First-principles data

With r2SCAN+rVV10, we obtain for a free-standing (100) film of 7 cation layers cut from polar orthorhombic (Pca21) HfO2 (polar axis c, bare) (remark: not checked against measurements) an average bond length in cation layer 1 from the surface (averaged over both surfaces) of 2.046 angstrom, an average bond length in cation layer 2 from the surface (averaged over both surfaces) of 2.110 angstrom, an average bond length in cation layer 3 from the surface (averaged over both surfaces) of 2.124 angstrom and an average bond length in cation layer 4 from the surface (averaged over both surfaces) of 2.126 angstrom. Calculations on an unsupported 6-cation-layer (100) slab cleaved from ferroelectric o-ZrO₂ (Pca21) (bulk spontaneous polarization along [001], 2×1 surface supercell, clean faces) with r2SCAN+rVV10 (remark: not checked against measurements) yield an average bond length in cation layer 1 from the surface (averaged over both surfaces) of 2.056 angstrom, an average bond length in cation layer 2 from the surface (averaged over both surfaces) of 2.119 angstrom and an average bond length in cation layer 3 from the surface (averaged over both surfaces) of 2.133 angstrom. Calculations on an unsupported 6-cation-layer (010) slab cleaved from ferroelectric o-Hf₀.₅Zr₀.₅O₂ (Pca21) (P ∥ c, alternating Hf/Zr planes, 1 H₂O(ads)/27 Å² on each face) with r2SCAN+rVV10 (remark: not checked against measurements) yield an average bond length in cation layer 1 from the surface (averaged over both surfaces) of 2.107 angstrom, an average bond length in cation layer 2 from the surface (averaged over both surfaces) of 2.139 angstrom and an average bond length in cation layer 3 from the surface (averaged over both surfaces) of 2.143 angstrom. Calculations on a free-standing (001) film of 6 cation layers cut from θ (C2/m) Al2O3 (indexed on a 11.8 × 2.9 × 5.6 Å cell, 2×1 cell, with 2 × (O replaced by 2 F) on each face per 34 Å² cell) with r2SCAN+rVV10 (remark: not checked against measurements) yield an average bond length in cation layer 1 from the surface (averaged over both surfaces) of 1.819 angstrom, an average bond length in cation layer 2 from the surface (averaged over both surfaces) of 1.850 angstrom and an average bond length in cation layer 3 from the surface (averaged over both surfaces) of 1.850 angstrom. With r2SCAN+rVV10, we obtain for a (0001) slab in vacuum with 2 cation layers cleaved from bulk wurtzite GaN (space group P6_3mc) (2×2 supercell, 3 F⁻ adsorbed on the positive surface and as many H⁺ on the negative surface per 35 Å² cell) (remark: not checked against measurements) an average bond length in cation layer 1 from the positive polar surface of 1.984 angstrom and an average bond length in cation layer 2 from the positive polar surface of 1.938 angstrom. Calculations on a (0001) slab in vacuum with 6 cation layers cleaved from bulk wurtzite AlN (space group P6_3mc) (2×2 supercell, 3 Cl⁻ adsorbed on the positive surface and as many H⁺ on the negative surface per 33 Å² cell) with r2SCAN+rVV10 (remark: not checked against measurements) yield an average bond length in cation layer 1 from the positive polar surface of 1.991 angstrom, an average bond length in cation layer 2 from the positive polar surface of 1.891 angstrom, an average bond length in cation layer 3 from the positive polar surface of 1.890 angstrom, an average bond length in cation layer 4 from the positive polar surface of 1.890 angstrom, an average bond length in cation layer 5 from the positive polar surface of 1.891 angstrom and an average bond length in cation layer 6 from the positive polar surface of 1.876 angstrom. Calculations on C2/m β-Ga₂O₃ as a free-standing (001) film of 3 cation layers (indices in the a, b, c = 12.2, 3.0, 5.8 Å setting, adsorbate-free) with r2SCAN+rVV10 (remark: not checked against measurements; it may have no barrier to the lower form; only metastable) yield a ⟨d_bond⟩ in cation layer 1 from the higher-E_vac face of 1.866 angstrom, a ⟨d_bond⟩ in cation layer 2 from the higher-E_vac face of 1.923 angstrom and a ⟨d_bond⟩ in cation layer 3 from the higher-E_vac face of 1.886 angstrom. Calculations on a freestanding ZnO thin film with (110) surfaces and 3 cation layers derived from the Fm-3m rocksalt structure (clean slab) with r2SCAN+rVV10 (remark: not checked against measurements; it may have no barrier to the lower form; only metastable) yield an average bond length in cation layer 1 from the surface (averaged over both surfaces) of 2.099 angstrom and an average bond length in cation layer 2 from the surface (averaged over both surfaces) of 2.103 angstrom. Calculations on a free-standing (001) film of 5 cation layers cut from rutile (P42/mnm) TiO2 (bare) with r2SCAN+rVV10 (remark: not checked against measurements) yield an average bond length in cation layer 1 from the surface (averaged over both surfaces) of 1.825 angstrom, an average bond length in cation layer 2 from the surface (averaged over both surfaces) of 1.952 angstrom and an average bond length in cation layer 3 from the surface (averaged over both surfaces) of 1.912 angstrom.